Calculated properties

a-SiO2 with 4.1 OH/nm², etch step (*O)3SiF + HF(g) + HF(g) → (*O)2SiF2 + *OH + HF(g) (HF breaking the Si-O back bond, with a second HF as the proton's relay), one Si at the site coordinated before the step to F at 1.59 Å and O at 1.60, 1.62 and 1.63 Å, 1.45 nm² simulation cell by transition-state theory on ωB97M-V//r²SCAN+rVV10 with a CCSD(T) cluster correction (remark: r2SCAN+rVV10 missed its lab check on barriers; a higher saddle may lie on the way; one patch of a glass that a learned potential made; one site of one small amorphous model; the reference surface relaxed to a lower form; the surface is metastable, as it has a lower form) → log10 k (k in s⁻¹) at 25 °C, starting from the adsorbed state -8.2, log10 k (k in s⁻¹) at 250 °C, starting from the adsorbed state 0.4, log10 k (k in s⁻¹) at 600 °C, starting from the adsorbed state 4.9
hydroxylated α-Al2O3(0001) surface bearing 15.3 bridging OH per nm², reaction O-H* + (O)2Ti(OiPr)2* → (O)3Ti(OiPr)* + iPrOH (later ligand exchange; following O-H* + Ti(OiPr)4 → O-Ti(OiPr)3* + iPrOH and then O-H* + O-Ti(OiPr)3* → (O)2Ti(OiPr)2* + iPrOH; the grafted Ti is bonded to two O and one OH of the surface), in-plane supercell area of 1.37 nm² by transition-state theory on rev-vdW-DF2//r²SCAN+rVV10 (remark: r2SCAN+rVV10 missed its lab check on barriers; the products lie above the transition state) → log10 of the forward rate constant in s⁻¹ from the reactant state at 100 °C 9.6, log10 of the forward rate constant in s⁻¹ from the reactant state at 200 °C 10.3, log10 of the forward rate constant in s⁻¹ from the reactant state at 300 °C 10.7, log10 of the forward rate constant in s⁻¹ from the reactant state at 400 °C 11.0
β-Si3N4(0001) with OH and NH coverages of 6.0 and 6.0 nm⁻², etch step (*N)2(*NH)Si(OH) + HF(g) + NH3(g) → (*N)2(*NH)SiF + H2O(g) + NH3(g) (HF replacing OH, with NH3 as the proton's relay), simulation cell of 1.50 nm² by transition-state theory on RPBE//r²SCAN+rVV10 (remark: r2SCAN+rVV10 missed its lab check on barriers; a higher saddle may lie on the way; a lower path may exist; a proton is already shared or passed in the adsorbed state; the saddle covers only a later part of the step; the surface is metastable, as it has a lower form) → log₁₀ of the surface reaction rate constant k (s⁻¹) from the adsorbed state at 25 °C -13.7, log₁₀ of the surface reaction rate constant k (s⁻¹) from the adsorbed state at 250 °C -2.4, log₁₀ of the surface reaction rate constant k (s⁻¹) from the adsorbed state at 600 °C 3.7
Si(100)-(2×1), with one F on each dimer atom, etch step (*Si)2(*SiF)SiF → the surface without it + SiF2(g) (SiF2 leaving, with its neighbour's F; doped with As; As in place of a subsurface Si, two bonds from the site), 1.18 nm² cell by transition-state theory on rev-vdW-DF2//r²SCAN+rVV10 (remark: r2SCAN+rVV10 missed its lab check on barriers; a state is metallic, and so sensitive to the k-mesh; for the first to leave a perfect terrace; for very heavy doping, and the dopant's effect is uncertain by about 0.1 eV; the products lie above the transition state; the saddle may be that of another motion) → base-10 logarithm of the rate constant k (s⁻¹) for crossing the activation barrier at 25 °C -38.4, base-10 logarithm of the rate constant k (s⁻¹) for crossing the activation barrier at 250 °C -15.0, base-10 logarithm of the rate constant k (s⁻¹) for crossing the activation barrier at 600 °C -2.5